First-principles data

Crystal & Symmetry & Theory & ΔEf [eV/atom] & observed \\
\hline
Ti2TaAlC2 & P63/mmc, No. 194 & r2SCAN & -0.84 & - \\
Zr4PdCu3 & Cm, No. 8 & r2SCAN & -0.27 & - \\
chalcopyrite CuAlS2 & I-42d & HSE06+D3 & -0.97 & - \\
BaAu2 & P6/mmm & r2SCAN & -0.82 & - \\
LaP3O9 & C2221, No. 20 & r2SCAN & -2.73 & - \\
ErCuSi & P63/mmc, No. 194 & r2SCAN & -0.74 & - \\
Pd7In & I4/mmm, No. 139 & r2SCAN & -0.25 & - \\
YPtAs & P63/mmc, No. 194 & r2SCAN & -1.38 & - \\
TaNb5C6 & C2/m, No. 12 & r2SCAN & -0.65 & - \\
TiMoB & Cmcm & r2SCAN+rVV10 & -0.64 & - \\
Fe3Ga2Si4 & Cmcm, No. 63 & r2SCAN & -0.14 & - \\
Co2PtTe6 & P-31m, No. 162 & r2SCAN+rVV10 & -0.26 & - \\
Magnéli phase V4O7 & - & r2SCAN & -2.67 & formation enthalpy = -631 kcal/mol (298 K) \\
Rb2PdSe2 & Immm & r2SCAN+rVV10 & -1.05 & - \\
Nb3Ge & P42/n, No. 86 & r2SCAN & -0.38 & - \\
ScNi4Si & Cmmm, No. 65 & r2SCAN & -0.58 & - \\
CdAl4Sb4S & R3m, No. 160 & r2SCAN+rVV10 & -0.36 & - \\
Mg2HgSe3 & Cmc21 & r2SCAN+rVV10 & -1.04 & - \\
CaSiF6 & R-3 & r2SCAN & -3.77 & CaSiF6 (tetragonal): formation enthalpy = -2824 kJ/mol (298.15 K) \\
Ti6SnBi & Amm2 & r2SCAN & -0.24 & - \\
Gd2MgO4 & Pnma, No. 62 & r2SCAN & -3.29 & - \\
Ca3InN3 & P63/m, No. 176 & r2SCAN & -0.74 & - \\
MgHgF4 & Cmc21, No. 36 & r2SCAN+rVV10 & -2.73 & - \\
La2Cu2Sn & Cmmm, No. 65 & r2SCAN & -0.47 & - \\